Simulation summary

Compound & Case & Method & Remark & VBM at Γ relative to the vacuum level above [eV] & Wavefunction weight on layer 1 from the bottom at the valence band edge Ev [%] & Wavefunction weight on layer 2 from the bottom at the valence band edge Ev [%] & Wavefunction weight on layer 3 from the bottom at the valence band edge Ev [%] & EC(K) − E_vac,top [eV] & Layer 1 contribution to the CBM (layers counted from the bottom) [%] \\
\hline
WSe₂-MoSe₂-WSe₂ sandwich structure with AbA-CaC-AbA stacking order & stacking listed bottom to top, anions in uppercase, layers strained to a common in-plane lattice constant & r²SCAN+rVV10 & not checked against measurements & -5.222 & 25 & 49 & 25 & -4.017 & 0.00 \\